Compound; Theory; Remark; Log10 of the forward rate constant in s⁻¹ (200 °C); Log10 of the forward rate constant in s⁻¹ (300 °C); Log10 of the forward rate constant in s⁻¹ (400 °C); Log10 of the backward rate constant in s⁻¹ (300 °C, per site at unit coverages)
AlHCl* → AlCl* + H* step on the (001) face of Al/Cu-terminated η2-CuAl, indexed with b < c < a; harmonic transition-state theory on r2SCAN+rVV10//rev-vdW-DF2; the same calculation in rev-vdW-DF2 missed its lab check on barriers; 5.1; 6.4; 7.4; 9.4